Q: What does r²SCAN give for Nb2Mo4Si5 (space group Ibam)?
A: The mean Bader charge (Nb) is 1.06 e, the mean Bader charge (Mo) is 0.20 e and the mean Bader charge (Si) is -0.58 e.

Q: What does r²SCAN give for NaCa2PuF8 (space group I4/mmm)?
A: The magnetisation is 0.35 T.

Task: estimate the r²SCAN+rVV10 result for Zn3AsI2Cl (space group Pm).
Answer: field gradient Vzz (As) -3.67 ×10²¹ V/m², field gradient's asymmetry (As) 0.95, quadrupole coupling size (As) 27.6 MHz, highest NQR line (As) 15.8 MHz, field gradient Vzz (Cl) -10.6 ×10²¹ V/m² and field gradient's asymmetry (Cl) 0.11

Q: What does r²SCAN give for CaLaCuSn (space group F-43m)?
A: The volume is 27.0 Å³/atom.

Task: estimate the r²SCAN+rVV10 result for RbSn2Cl5 (space group I4/mcm).
Answer: field gradient Vzz (Rb) 0.83 ×10²¹ V/m², field gradient's asymmetry (Rb) 0.00, quadrupole coupling size (Rb) 2.67 MHz, highest NQR line (Rb) 1.34 MHz, field gradient Vzz (Sn) 14.3 ×10²¹ V/m² and field gradient's asymmetry (Sn) 0.76

Task: estimate the r²SCAN result for Ba3PaZr2O9 (space group P-3m1).
Answer: magnetisation 0.048 T and spin polarisation at Fermi level 75 %

Task: estimate the r²SCAN result for Y2AtCl2 (space group C2/m).
Answer: r2SCAN gap without the coupling 0.84 eV

Q: What does r²SCAN give for Ca4MgB3N6 (space group Im-3m) (remark: metallic, and in good metals electrons carry most of the heat)?
A: The bulk over shear modulus is 2.28, the longitudinal sound speed is 7.49 km/s, the transverse sound speed is 3.94 km/s, the mean sound speed is 4.41 km/s, the Debye temperature is 561 K and the minimum lattice thermal conductivity is 1.6 W/(m K).